Calculated properties

| compound | symmetry | method | result |
|---|---|---|---|
| tetragonal Mg2Ga2Al | P4/mbm | r2SCAN meta-GGA | mean Bader atomic volume of magnesium 7.0 Å³; mean Bader atomic volume of gallium 31.2 Å³; mean Bader atomic volume of aluminum 18.0 Å³ |
| orthorhombic Ag4Zn8Al | Pmm2 | r2SCAN meta-GGA | wavelength of the dip in reflectivity 580 nm; dip reflectivity R_dip 66 % |
| monoclinic Tl2Pb3ThTe6 | C2/m | r²SCAN+rVV10 | occupied Te 5p band center relative to the valence band maximum -2.10 eV |
| tetragonal FeNi12Al3 | P4/mmm | r²SCAN+SOC | spin magnetisation 0.53 T |